PET-OMat-S (machine-learned potential) predicts that C15 Al2Sc (space group #227) (under 6 GPa pressure) has a volume of 17.1 Å³ per atom.

PW91 predicts that Co2RhRu (space group #156) has a magnetic moment of 0.75 μB per atom.

PBEsol predicts that a free-standing 2D crystal of WSSe (biaxially strained in plane by -2.4%) has an energy relative to the unstrained cell of 19.32 meV/atom and a mean in-plane stress, positive in tension of -4.478 N/m.

PBEsol gives Pd3CoB2 (space group #42) a magnetic moment of 0.19 μB per atom.

PBE gives LiHTa2O6 (space group R3) (remark: doubtful) an electron effective mass of 1.46 electron masses.

PET-OMat-S (machine-learned potential) predicts that SnPb3SSe2Te (space group Pmm2) (remark: without LO-TO splitting) has a highest zone-center phonon of 157 cm⁻¹.

PBEsol predicts that HAuO2 (space group #205) has a calculated band gap of 0.00 eV.

PBEsol predicts that molybdenum (Mo) (+2.4% [111] uniaxial strain) has a density of states within about 0.2 eV of the Fermi level of 0.622 states/eV per atom, a mean Fermi velocity of 8.022 10⁵ m/s, an energy relative to the unstrained cell of 7.397 meV/atom and a uniaxial stress, positive in tension of 5.944 GPa.

rev-vdW-DF2 predicts that dilithium metasilicate (Li2SiO3) (space group #36) ((001)-plane biaxial strain: -1.2%) has an electron effective mass of 0.55 electron masses.

PW91 predicts that Co2NiCu (space group Pmm2) has a density of states within about 0.2 eV of the Fermi level of 1.008 states/eV per atom, a mean Fermi velocity of 2.686 10⁵ m/s, a spin polarisation near the Fermi level of -68.97 % and a largest spin moment on one atom of 1.656 μB.

PBE predicts that ZrTi3Si4 (space group Pm) (-3% uniaxial strain along [010], other dimensions held) has a mean distance to the nearest neighbour of 2.485 Å, a shortest distance from Ti to its first shell of neighbours of 2.536 Å and a longest distance from Ti to its first shell of neighbours of 2.873 Å.

GW (G₀W₀@PBEsol) gives barium metasilicate (BaSiO3) (space group #38) a calculated smallest direct gap of 5.612 eV.